crystal	space group	system	method	remark	result
platinum cobaltate	R-3m, rhombohedral	J ⟂ [-12-10] within the (10-10) surface plane, single crystal, Fuchs-Sondheimer-type diffuse surfaces with p = 0	r2SCAN + a Boltzmann size-effect model	not checked against measurements; its bulk resistivity comes from a calculation that missed its lab check	film resistivity ρ at t = 5 nm, T = 295 K 34600 μΩ cm; film resistivity ρ at t = 10 nm, T = 295 K 22600 μΩ cm; film resistivity ρ at t = 20 nm, T = 295 K 15600 μΩ cm
hexagonal Laves phase YOs$_2$	-	monocrystalline, zero surface specularity, mean over crystallographic orientations	RPBE + a Boltzmann size-effect model	not checked against measurements; its bulk resistivity comes from a calculation that missed its lab check; the phonons aren't converged; the lattice has imaginary phonons at 295 K in one or more functionals; the mean free path is too short for Boltzmann transport to be reliable	film resistivity ρ at t = 5 nm, T = 295 K 108 μΩ cm; film resistivity ρ at t = 10 nm, T = 295 K 102 μΩ cm; film resistivity ρ at t = 20 nm, T = 295 K 99.3 μΩ cm; film resistivity ρ at t = 50 nm, T = 295 K 97.6 μΩ cm
LiRh3	Imm2	(101) top surface, current in that plane and perpendicular to [11-1], single crystal with fully diffuse surfaces	r2SCAN + a Boltzmann size-effect model	not checked against measurements; its bulk resistivity comes from a calculation that missed its lab check	film resistivity ρ at t = 5 nm, T = 295 K 20.3 μΩ cm; film resistivity ρ at t = 10 nm, T = 295 K 16.9 μΩ cm; film resistivity ρ at t = 20 nm, T = 295 K 14.9 μΩ cm
YCoGe$_2$	Cmcm, orthorhombic	J ⟂ [10-1] within the (101) surface plane, single crystal, Fuchs-Sondheimer-type diffuse surfaces with p = 0	r2SCAN + a Boltzmann size-effect model	not checked against measurements; its bulk resistivity comes from a calculation that missed its lab check	film resistivity ρ at t = 5 nm, T = 295 K 110 μΩ cm; film resistivity ρ at t = 10 nm, T = 295 K 83.1 μΩ cm; film resistivity ρ at t = 20 nm, T = 295 K 69.8 μΩ cm